First-principles data

Formula	Method	Remark	σ[ε(+1/-1)] over sites (q = -1: hydride only) [eV]
interstitial H in amorphous In-Ga-Zn oxide (In:Ga:Zn = 5:1:3)	DD-PBE0	a learned potential made the glass; not checked against measurements	0.19